We ran DFT (r2SCAN) on a (10-10) slab of MgAl2B6 [No. 191] (d_slab = 18.2 Å) and found that its mean distance to the nearest neighbour is 1.937 Å, its distance between the film's outermost nuclei is 16.83 Å and its shortest distance between two atoms is 1.664 Å. When a (010) slab of Ag2Au2AsF [No. 43] (d_slab = 3.6 Å) is calculated with DFT-PBEsol, the mean distance to the nearest neighbour is 2.280 Å, the distance between the film's outermost nuclei is 2.936 Å and the shortest distance between two atoms is 2.106 Å. When the (100) surface of LuCuO3 [Pnma] (12.2 Å film) is calculated with hybrid DFT (HSE06), the mean distance to the nearest neighbour is 1.895 Å, the distance between the film's outermost nuclei is 11.01 Å and the shortest distance between two atoms is 1.797 Å. We ran HSE06+D3 on an isolated sheet of Hf2SnS4Se2 [No. 8] (1 ML) and found that its mean distance to the nearest neighbour is 2.543 Å, its height between the outermost atoms is 3.183 Å, its lattice constant a is 3.667 Å and its lattice constant b is 19.23 Å. When the (100) surface of CuIrS2 [P21/m] (11.8 Å film) is calculated with DFT-PBEsol, the mean distance to the nearest neighbour is 2.181 Å, the distance between the film's outermost nuclei is 9.692 Å and the shortest distance between two atoms is 2.123 Å. We ran DFT (r2SCAN) on a (010) slab of Ti3InN [No. 12] (d_slab = 8.3 Å) and found that its mean distance to the nearest neighbour is 2.201 Å, its distance between the film's outermost nuclei is 6.653 Å and its shortest distance between two atoms is 1.994 Å. We ran DFT (r2SCAN) on a (10-10) slab of Ti2Al [No. 189] (d_slab = 8.7 Å) and found that its mean distance to the nearest neighbour is 2.748 Å, its distance between the film's outermost nuclei is 7.263 Å and its shortest distance between two atoms is 2.712 Å. We ran DFT-PBEsol on a film, in (111) orientation, of Cu3Sn (around 9 angstroms thick, outermost tin swapped out for indium) and found that its mean distance to the nearest neighbour is 2.594 Å, its height between the outermost atoms is 7.186 Å and its distance from a replaced site to the nearest atom of the rest of the film is 2.729 Å. When a (111) slab of Ti6In2N [No. 225] (d_slab = 19.1 Å) is calculated with DFT (r2SCAN), the mean distance to the nearest neighbour is 2.283 Å, the distance between the film's outermost nuclei is 17.50 Å and the shortest distance between two atoms is 2.044 Å. We ran DFT-PBEsol on a film, in (100) orientation, of RuIn3 (around 10 angstroms thick, outermost indium swapped out for gallium) and found that its mean distance to the nearest neighbour is 2.604 Å, its height between the outermost atoms is 8.771 Å and its distance from a replaced site to the nearest atom of the rest of the film is 2.458 Å. We ran DFT-PBEsol on a film, in (100) orientation, of SrAu5Zn (around 11 angstroms thick, outermost gold swapped out for platinum) and found that its mean distance to the nearest neighbour is 2.705 Å, its height between the outermost atoms is 9.270 Å and its distance from a replaced site to the nearest atom of the rest of the film is 2.600 Å. We ran hybrid DFT (HSE06) on a (110) slab of Zn2ZrF8 [No. 12] (d_slab = 11.2 Å) and found that its mean distance to the nearest neighbour is 1.938 Å, its distance between the film's outermost nuclei is 10.67 Å and its shortest distance between two atoms is 1.814 Å. We ran DFT (r2SCAN) on a (10-10) slab of ScPdGa [No. 189] (d_slab = 6.3 Å) and found that its mean distance to the nearest neighbour is 2.634 Å, its distance between the film's outermost nuclei is 4.623 Å and its shortest distance between two atoms is 2.577 Å. When a (11-20) slab of RuNi3Cu2 [No. 156] (d_slab = 7.6 Å) is calculated with DFT-PBEsol, the mean distance to the nearest neighbour is 2.397 Å, the distance between the film's outermost nuclei is 6.276 Å and the shortest distance between two atoms is 2.325 Å. When a (0001) slab of Ni3Fe [No. 194] (d_slab = 6.0 Å) is calculated with DFT (r2SCAN), the mean distance to the nearest neighbour is 2.447 Å, the distance between the film's outermost nuclei is 3.979 Å and the shortest distance between two atoms is 2.444 Å. We ran DFT (r2SCAN) on a (100) slab of Ca2CuF8 [No. 12] (d_slab = 4.4 Å) and found that its mean distance to the nearest neighbour is 1.976 Å, its distance between the film's outermost nuclei is 2.486 Å and its shortest distance between two atoms is 1.753 Å. When a (101) slab of Zr5Ti4Ir4 [No. 87] (d_slab = 7.9 Å) is calculated with DFT (r2SCAN), the mean distance to the nearest neighbour is 2.567 Å, the distance between the film's outermost nuclei is 6.712 Å and the shortest distance between two atoms is 2.424 Å. We ran hybrid DFT (HSE06) on a (001) slab of KAuI4 [No. 14] (d_slab = 13.5 Å) and found that its mean distance to the nearest neighbour is 2.797 Å, its distance between the film's outermost nuclei is 12.19 Å and its shortest distance between two atoms is 2.630 Å. When a (10-10) film of Ti3In (about 10 Å thick, with Bi for the outermost In) is calculated with DFT-PBEsol, the mean distance to the nearest neighbour is 2.791 Å, the height between the outermost atoms is 8.934 Å and the distance from a replaced site to the nearest atom of the rest of the film is 2.964 Å. When a (110) slab of Hf5Co4Zn [No. 123] (d_slab = 8.9 Å) is calculated with DFT-PBEsol, the mean distance to the nearest neighbour is 2.572 Å, the distance between the film's outermost nuclei is 6.872 Å and the shortest distance between two atoms is 2.470 Å. We ran hybrid DFT (HSE06) on a (11-20) slab of TlGeSbBr6 [No. 149] (d_slab = 10.7 Å) and found that its mean distance to the nearest neighbour is 2.724 Å, its distance between the film's outermost nuclei is 9.940 Å and its shortest distance between two atoms is 2.471 Å. When the (010) surface of In3GaP3Sb [Amm2] (12.5 Å film) is calculated with hybrid DFT (HSE06), the mean distance to the nearest neighbour is 2.504 Å, the distance between the film's outermost nuclei is 12.63 Å and the shortest distance between two atoms is 2.367 Å. We ran hybrid DFT (HSE06) on a (110) slab of Na5BrI4 [No. 139] (d_slab = 12.7 Å) and found that its mean distance to the nearest neighbour is 3.093 Å, its distance between the film's outermost nuclei is 9.905 Å and its shortest distance between two atoms is 2.917 Å. When a (10-10) slab of Mg3Y3CuZn2 [No. 189] (d_slab = 12.8 Å) is calculated with DFT (r2SCAN), the mean distance to the nearest neighbour is 2.842 Å, the distance between the film's outermost nuclei is 11.38 Å and the shortest distance between two atoms is 2.714 Å. We ran DFT (r2SCAN) on the (11-20) surface of Mg2RhSi [P63/mmc] (10.4 Å film) and found that its mean distance to the nearest neighbour is 2.555 Å, its distance between the film's outermost nuclei is 8.625 Å and its shortest distance between two atoms is 2.254 Å. When a (010) slab of Co2Pt6Ni [No. 69] (d_slab = 22.5 Å) is calculated with DFT (r2SCAN), the mean distance to the nearest neighbour is 2.596 Å, the distance between the film's outermost nuclei is 20.56 Å and the shortest distance between two atoms is 2.577 Å. When a (11-20) slab of Ru2PtNi [No. 160] (d_slab = 8.0 Å) is calculated with DFT (r2SCAN), the mean distance to the nearest neighbour is 2.508 Å, the distance between the film's outermost nuclei is 6.743 Å and the shortest distance between two atoms is 2.434 Å. When a (100) slab of Hf3Si [No. 139] (d_slab = 4.1 Å) is calculated with DFT (r2SCAN), the mean distance to the nearest neighbour is 2.807 Å, the distance between the film's outermost nuclei is 2.297 Å and the shortest distance between two atoms is 2.716 Å. When a (110) slab of MoNi2Al [No. 123] (d_slab = 7.6 Å) is calculated with DFT (r2SCAN), the mean distance to the nearest neighbour is 2.410 Å, the distance between the film's outermost nuclei is 6.160 Å and the shortest distance between two atoms is 2.315 Å. We ran DFT (r2SCAN) on a (10-10) slab of MgRuAs [No. 189] (d_slab = 17.3 Å) and found that its mean distance to the nearest neighbour is 2.547 Å, its distance between the film's outermost nuclei is 16.10 Å and its shortest distance between two atoms is 2.422 Å. We ran hybrid DFT (HSE06) on a (110) slab of α-PbO2-type SnO2 [No. 60] (d_slab = 3.7 Å) and found that its mean distance to the nearest neighbour is 1.956 Å, its distance between the film's outermost nuclei is 2.783 Å and its shortest distance between two atoms is 1.952 Å. We ran DFT (r2SCAN) on the (100) surface of LaY2In [I-4m2] (9.5 Å film) and found that its mean distance to the nearest neighbour is 3.275 Å, its distance between the film's outermost nuclei is 7.785 Å and its shortest distance between two atoms is 3.243 Å.